First-principles data

Pb2ZrTiO6 (PZT 50/50) (Amm2), (010) surface, t_film = 8.0 Å by DFT-LDA -> calculated band gap 2.46 eV
BaCuCoAs2 (I-4m2), (100) surface, t_film = 8.3 Å by GGA-PBE -> net magnetic moment 0.17 μB per atom